DFT results

At the r2SCAN + transition-state theory with a kT/h prefactor level, a pristine Si-O bond near the interface of non-crystalline SiO2 on β-Ga2O3(-201) (1.7 Å into the amorphous SiO2 from interface 1, total charge 0, reaction: Si-O + H2 → Si-H + H-O) (remark: one path at one site in one model; the bonds that change differ from those named; an end point may not be fully relaxed; more than one step, with one saddle converged; the reactants have a lower arrangement; not checked against measurements) shows a log10(kf/s⁻¹) with zero-point energy correction at 125 °C of -2.1 and a log10(kf/s⁻¹) with zero-point energy correction at 400 °C of 4.3.